crystal & symmetry & case & functional & computed isolated monolayer bandgap [eV] \\
\hline
AlSi6C7H & P-3m1 & orbitals: Al C H Si & r2SCAN+rVV10 & 2.37 \\
In2Se7 & P21/c & - & r2SCAN+D4 & 1.15 \\
LaSiC6 & P6/mmm & orbitals: C La Si & r2SCAN+D4 & 0.00 \\
AlSi$_{6}$C$_{6}$NH & #164 & orbitals: Al C H N Si & r2SCAN+rVV10 & 0.79 \\
Bi$_{2}$Te$_{3}$ & #163 & - & r2SCAN+D4 & 1.29 \\